Within DFT-r2SCAN, the (101) surface of Ti5Ga3 (I4/mcm) (11.1 Å film) (remark: doubtful) is found to have a surface energy of 1.90 J/m². The (100) surface of CsPO2H2 (Pnma) (12.7 Å film) was studied in rSCAN, where its ionization potential equals 5.95 eV. Nb3Se (Pm-3n) was studied in PET-OMAD-S (machine-learned potential), where its formation energy equals -0.22 eV per atom. Within DFT-r2SCAN, a neutral Au vacancy in intermetallic Au4In5Sn3 (Fmm2, no. 42) (24-atom supercell, referenced to the pure elements) is found to have a formation energy of 1.07 eV.